We ran r2SCAN+rVV10 on TaNS (P213) and found that its volume per atom is 14.2 A^3/atom.